First-principles data

A nearest-neighbor C_N–O_N pair in aluminum nitride (charge +1, spin 1/2, about C1 symmetry, nucleus: Al with 3 N at 1.86 to 1.89 Å and 1 C at 2.04 Å, 2.04 Å from the atom with the most spin) was studied in DFT-HSE06, where its quadrupole coupling constant CQ(²⁷Al) equals 10.9 MHz, its EFG asymmetry (Vxx − Vyy)/Vzz equals 0.33, its net spin within the atom's Voronoi cell equals 0.087 electrons, its s-orbital spin population in the atom's PAW sphere equals 0.007 electrons, its p-projected spin magnetization within the atom's PAW sphere equals 0.041 electrons and its integrated d spin density inside the atomic PAW sphere equals 0.016 electrons.
Within DFT-HSE06, a nearest-neighbor C_O–Si_Al pair in alpha-aluminum oxide (charge 0, spin 1/2, about C1 symmetry, nucleus: Al with 5 O at 1.88 to 2.02 Å and 1 C at 1.92 Å, 1.92 Å from the atom with the most spin) is found to have a quadrupole coupling constant CQ(²⁷Al) of -13.1 MHz, an EFG asymmetry (Vxx − Vyy)/Vzz of 0.19, a net spin within the atom's Voronoi cell of 0.013 electrons, a s-orbital spin population in the atom's PAW sphere of -0.002 electrons and an integrated d spin density inside the atomic PAW sphere of 0.004 electrons.